{"formula": "Ga2 Ge1 Mn2", "sg": "#12", "xc": "r2SCAN meta-GGA", "shear modulus of elasticity [GPa]": 47.7, "modulus of elasticity in tension [GPa]": 117, "Poisson's ratio": 0.22, "crystal density [g/cm³]": 6.81, "hydrostatic bulk modulus [GPa]": 70.3, "elastic anisotropy (universal index)": 1.0}
{"formula": "Ga1 Ge5 Y8", "sg": "#82", "xc": "r2SCAN meta-GGA", "average interband dielectric loss factor ε″ over the 800–2500 nm band": 24}